Simulation summary

1. GaN(0001) covered with ¾ Cl per top-layer Ga, one impact of a neutral 50 eV Ar atom, incident along the normal, on a line that passes 1.65 Å from Cl 1.8 Å above the top and 1.91 Å from Cl 1.8 Å above the top, slab at 0 K: r2SCAN molecular dynamics (remark: not checked against measurements; a longer run might end differently; one trajectory, not a mean) number of the slab's bonds left broken (between the atoms that remain, after relaxing) 7, number of new bonds in the slab (between the atoms that remain, after relaxing) 3
2. diamond cubic Si in Fd-3m, Al on Si's site next to Ga on Si's site, net spin 1 μB at charge -1 and 0 μB at charge -2: HSE (remark: the pair isn't bound at some charges) mass-weighted displacement ΔQ between the charge states (-1/-2) 1.63 amu^½ Å, largest displacement of an atom between the charge states (-1/-2) 0.13 Å
3. h-boron nitride, defect pair of a Mg substitutional on B and a N antisite on the B site, at the measured lattice, charge +2, spin 1/2, about C1 symmetry: HSE net spin on all the B atoms 0.02 electrons, net spin on all the Mg atoms 0.00 electrons, net spin on all the N atoms 0.98 electrons
4. amorphous Ga-Zn-O with Ga:Zn = 2:1, Zn atom (bonded to 4 O; 3.01 Å from the defect) at an O vacancy holding one H (charge -1; as H on metal; the missing O was bonded to 3 Ga; nearest metals Ga at 1.5 Å, Ga at 1.7 Å, Ga at 2.1 Å, Zn at 3.6 Å and Ga at 3.6 Å): r²SCAN (remark: not checked against measurements; a learned potential made the glass; metals trap two of the electrons; without the cell's charged background, about 0.2 eV higher per unit of positive charge; with the core hole its sign may differ) initial-state Zn 1s binding-energy shift (relative to its element's mean in the defect-free film) -0.25 eV, initial-state Zn 1s binding-energy shift (relative to the same atom without the defect) -0.01 eV
5. β-carborundum, Cu substitutional on Si, 3C polytype, charge -1, spin 1, about C3v symmetry, nucleus: C with 3 Si at 1.84 to 1.86 Å and 1 Cu at 2.02 Å, 2.02 Å from the atom with the most spin, mean of 3 alike: r2SCAN on HSE06 geometries (remark: in a test radical the isotropic part was over 25% off the all-electron value) isotropic ¹³C hyperfine coupling a 35.5 MHz, axial ¹³C hyperfine coupling b (A∥ = a + 2b) 14.2 MHz
6. zinc blende SiGe, Cd substitutional on Si, an ordered alloy, charge 0, spin 1, about C3v symmetry, nucleus: Cd with 4 Ge at 2.50 to 2.60 Å, part of the defect, 2.6 Å from the atom with the most spin: HSE (remark: the ground state is unsure; probably depends on the cell's size; the isotropic part lacks core polarization) isotropic ¹¹¹Cd hyperfine coupling a 125 MHz, axial ¹¹¹Cd hyperfine coupling b (A∥ = a + 2b) 29.6 MHz
7. bare amorphous HfO2, etch step *HfF + HF(g) → *HfF-F + H (on 1 O), where F is shared with Hf (HF splitting its H-F bond; once the site has reacted with 1 HF), 1.19 nm² cell: transition-state theory on HSE06-D3(BJ)//r2SCAN+rVV10 (remark: not checked against measurements; one patch of a glass that a learned potential made) log10 of the rate of crossing the barrier in s⁻¹ (from the gas at 1 Torr, per free site, 25 °C) 4.5, log10 of the rate of crossing the barrier in s⁻¹ (from the gas at 1 Torr, per free site, 250 °C) 3.6, log10 of the rate of crossing the barrier in s⁻¹ (from the gas at 1 Torr, per free site, 600 °C) 3.2, log10 of the rate constant of crossing the barrier in s⁻¹ (from the adsorbed state, 25 °C) 6.1, log10 of the rate constant of crossing the barrier in s⁻¹ (from the adsorbed state, 250 °C) 8.6, log10 of the rate constant of crossing the barrier in s⁻¹ (from the adsorbed state, 600 °C) 9.9
8. CH₃CCHCCH* on Al-terminated NiAl(100): r2SCAN+rVV10//rev-vdW-DF2 (remark: the same calculation in rev-vdW-DF2 missed its lab check) formation energy (against CH4(g) and H2(g)) 5.03 eV
9. amorphous In-Ga-Zn oxide (In:Ga:Zn = 1:2:1), O atom (bonded to 2 In and 2 Zn; 3.10 Å from the defect) at an O vacancy with one H 3.9 Å away (charge -1; as H on metal; the missing O was bonded to 2 Ga and 1 Zn; the metals nearest to the vacant site are Ga at 1.3 Å, Ga at 2.1 Å, In at 2.1 Å, Ga at 3.3 Å and Ga at 3.4 Å): HSE06 on r2SCAN geometries (remark: such values missed their lab check; a learned potential made the glass; metals trap two of the electrons, and in HSE06 such forms are almost never as stable as charge +1) quadrupole coupling C_Q of ¹⁷O 4.26 MHz
10. bixbyite yttrium sesquioxide, defect pair of a Hf substitutional on Y and a native O interstitial, charge 0, spin 1/2, on the Y site with 6 O at a mean 2.28 Å, about C1 symmetry, nucleus: Y with 7 O at 2.23 to 2.52 Å, 2.52 Å from the atom with the most spin: DD-PBE0 on HSE06 geometries (remark: this charge is never the stable one) net spin on the atom (in its Voronoi cell) 0.006 electrons
11. gaseous HfCpCl2, name: dichloro(cyclopentadienyl)hafnium: G0W0@ωB97X-D3(BJ)//ωB97X-D3(BJ) (remark: not checked against measurements) binding energy of occupied level 13 (counted from the highest, with levels of like energy grouped) 24.0 eV, binding energy of occupied level 14 (counted from the highest, with levels of like energy grouped) 27.8 eV
12. hexagonal lanthanum sesquioxide, vanadium substitutional on La, charge 0, spin 1, about C3v symmetry, nucleus: O with 1 V at 1.91 Å and 3 La at 2.51 to 2.57 Å, 1.91 Å from the atom with the most spin, mean of 3 alike: PBEsol on HSE06 geometries isotropic ¹⁷O hyperfine coupling a 3.23 MHz, axial ¹⁷O hyperfine coupling b (A∥ = a + 2b) -3.28 MHz, quadrupole coupling eQVzz/h of ¹⁷O 1.13 MHz, net spin on the atom (in its Voronoi cell) 0.023 electrons